First-principles data

Pd$_{2}$Cu in No. 139, on the lattice of Au2Cu by r²SCAN (remark: without LO-TO splitting) -> highest phonon wavenumber at q = 0 (without LO–TO splitting) 164 cm^-1
Pd7Ga in Fm-3m by HSE06 -> calculated bandgap 0.00 eV
CsRb$_{2}$Ir$_{3}$Te$_{6}$ in No. 8 by r2SCAN-L (remark: doubtful: it includes the strain energy of another functional's geometry) -> formation energy -0.59 eV atom⁻¹
V$_{2}$CSi in No. 31, on the lattice of Mo2CSi by GGA-PBEsol -> λ 0.321, electron mean free path (EMFP) at 300 K 4.090 nm
ordered Sn$_{0.5}$Ge$_{0.5}$ in No. 25 by r²SCAN -> N(E) within ~0.2 eV of E$_{F}$ 0.049 states/eV per atom
In3GaAs3Sb in Pm, on the lattice of In3GaP3Sb by PET-MAD-S 1.6 (machine-learned potential) (remark: without LO-TO splitting) -> highest phonon wavenumber at q = 0 (without LO–TO splitting) 250 cm^-1
Lu4Au3Li in P4/mmm by PET-OMat-S (machine-learned potential) -> formation energy -0.66 eV atom⁻¹
B2Al4P5As in P3m1 by r2SCANh -> calculated bandgap 1.42 eV
Sn in Cmcm by r²SCAN -> Hill shear modulus 20.27 GPa, isotropic Young's modulus in the Voigt–Reuss–Hill (VRH) scheme 51.54 GPa, isotropic Poisson ratio (VRH) 0.271, Vickers hardness (empirical model) 3.061 GPa, polycrystalline longitudinal sound velocity 3.533 km/s, speed of sound (shear waves, polycrystal) 1.980 km/s [expt.: Sn (I41/amd): shear modulus 20 GPa, transverse speed of sound 1670 m/s, or 1.67 km/s (298 K, rolled); Sn (bct, I41/amd): Vickers hardness 5 kgf/mm² (annealed); Sn (tetragonal, I41/amd): Poisson's ratio 0.33 (298 K), longitudinal speed of sound 3293 m/s (polycrystal); Sn (β, I41/amd): Young's modulus 50 GPa (298 K)]
Sn$_{2}$Bi$_{2}$Te$_{2}$S$_{3}$ in No. 8 by HISS -> volume 31.5 Å^3/atom
FeCo2NiN in P4/mmm by SevenNet-0 (machine-learned potential) -> formation energy -0.02 eV atom⁻¹
LaAuGa$_{3}$ in No. 107 by AM05 -> volume 20.0 Å^3/atom
Ba$_{3}$Y in No. 225 by AM05 -> N(E) within ~0.2 eV of E$_{F}$ 1.244 states/eV per atom, Fermi velocity averaged over the Fermi surface 2.763 10⁵ m/s
Ca$_{7}$MgSi$_{4}$ in No. 215 by mBJ -> calculated bandgap 1.00 eV
Pb$_{2}$HgSeTe$_{2}$ in No. 44 by r2SCAN-L (remark: doubtful: it includes the strain energy of another functional's geometry) -> formation energy -0.34 eV atom⁻¹
Ga$_{2}$AlNP$_{2}$ in No. 44 by PET-OMat-S (machine-learned potential) -> Debye temperature from elastic wave velocities 503.7 K
NbN in No. 109, +1.2% biaxial strain in the (001) plane by r²SCAN -> lattice constant a 2.939 Å, unit cell dimension c 10.25 Å, ρ 8.018 g/cm^3, average nearest-neighbour interatomic distance 2.240 Å, shortest Nb nearest-neighbour distance 2.240 Å, maximum first-shell Nb–neighbour separation r$_{max}$ 2.268 Å [expt.: unstrained NbN (NaCl type, Fm-3m): density 8.371 g/cm³ (298 K, theoretical, from lattice constants)]
K3F2Br in Immm by r²SCAN -> lowest q = 0 optical phonon frequency ν$_{opt}$ (minus sign if imaginary) 51.78 cm^-1, average high-frequency dielectric constant 2.145, directionally averaged long-wavelength refractive index 1.464
BaInSiH in P3m1, on the lattice of BaInGeH by HSE06 -> calculated bandgap 1.00 eV
MgY$_{4}$Ga$_{3}$ in No. 123 by LDA -> N(E) within ~0.2 eV of E$_{F}$ 0.594 states/eV per atom
YSAt in No. 11 by HLE16 -> calculated minimum direct band gap 3.376 eV
Hg$_{2}$Zn in No. 164 by GGA-PBEsol (remark: without LO-TO splitting) -> highest phonon wavenumber at q = 0 (without LO–TO splitting) 157 cm^-1
ScAlTa2O8 in Cmmm by MACE-MPA-0 (machine-learned potential) -> lowest q = 0 optical phonon frequency ν$_{opt}$ (minus sign if imaginary) 37.40 cm^-1
InAl$_{2}$N$_{3}$ in No. 156, at 1.5 GPa by r²SCAN (remark: without LO-TO splitting) -> highest phonon wavenumber at q = 0 (without LO–TO splitting) 812 cm^-1
β-ZrSi in Cmcm, +2% biaxial strain in the (010) plane by OFR2 (remark: doubtful) -> Fermi velocity averaged over the Fermi surface 4.143 10⁵ m/s
CuGePS in No. 160 by HSE06 -> calculated bandgap 0.65 eV
delta-AuSn in No. 194, +1% uniaxial strain along [11-20] by r²SCAN (remark: doubtful: the k-mesh, or the interpolation on it, may be too coarse) -> lowest q = 0 optical phonon frequency ν$_{opt}$ (minus sign if imaginary) 48.34 cm^-1, λ 0.544, electron mean free path (EMFP) at 300 K 9.709 nm
ordered Ga$_{0.2}$Al$_{0.8}$P in No. 119 by LDA -> formation energy -0.56 eV atom⁻¹
ScNiCuZn in No. 216 by r²SCAN -> bulk resistivity at room temperature 21.7 μΩ·cm
Ga$_{2}$AlNAs$_{2}$ in No. 119 by GGA-PBEsol -> elastic constant C$_{44}$ 54.79 GPa, isotropic Poisson ratio (VRH) 0.281, Vickers hardness (empirical model) 7.001 GPa, polycrystalline longitudinal sound velocity 5.539 km/s, speed of sound (shear waves, polycrystal) 3.055 km/s, Debye temperature from elastic wave velocities 383.9 K
LaMnAs in No. 129 by LDA (VWN) -> net magnetic moment μ 0.39 μ_B/atom
SbAs$_{3}$N$_{4}$O$_{4}$ in No. 1 by r²SCAN -> volume 16.1 Å^3/atom